Computed values

BaCuBSe₃ in C2/m, at 4 GPa by DFT (r2SCAN) → volume per atom 22.4 Å3/atom
CuAlSe2 in P42/m by DFT (r2SCAN) → theoretical energy gap 2.74 eV [experiment: CuAlSe2 (chalcopyrite, I-42d): band gap 2.67 eV (298 K)]
YZrC2 in P4/mmm, on the lattice of YZrN2 by DFT (r2SCAN) → D(E) averaged from about 0.2 eV below to about 0.2 eV above EF 0.389 states/eV per atom, avg. Fermi velocity vF 6.709 10⁵ m/s, orientationally averaged unscreened plasma frequency 6.136 eV, unscreened plasma energy in the basal plane 6.177 eV, intraband plasma energy for polarisation parallel to the c axis 6.053 eV, orientation-averaged ρλ product 9.347 10⁻¹⁶ Ω m²
V₄CrMo₃ in Fmmm by HISS → volume per atom 13.6 Å3/atom
BaZrO₃ in R3̄c by DFT (r2SCAN) (remark: doubtful) → theoretical energy gap 3.73 eV [experiment: BaZrO3 (cubic perovskite, Pm-3m): band gap 5.3 eV]
CaWO4 in P2/c, +1.6% biaxial strain in the (100) plane, other dimensions held by DFT (PBEsol) → softest optical mode frequency at q = 0 (negative if unstable) 67.59 1/cm, mean high-frequency relative permittivity 4.168, direction-averaged n(0) 2.042 [experiment: unstrained CaWO4 (scheelite, I41/a): electronic permittivity 3.75 (along c), refractive index 1.92 (at 589 nm, mean index)]
ordered Mg₀.₂₅Zn₀.₇₅Se₀.₂₅S₀.₂₅Te₀.₅ in Pm by DFT (r2SCAN) → electron band mass 0.17 mₑ
HfSiP2 in Pm by DFT (PBEsol) → D(E) averaged from about 0.2 eV below to about 0.2 eV above EF 0.030 states/eV per atom, arithmetic mean of the Voigt and Reuss shear moduli 92.37 GPa, VRH-averaged elastic modulus E 224.2 GPa, Voigt-Reuss-Hill Poisson ratio ν_VRH 0.213, speed of sound (longitudinal, polycrystalline) 6.049 km/s, S-wave velocity of the polycrystalline material 3.651 km/s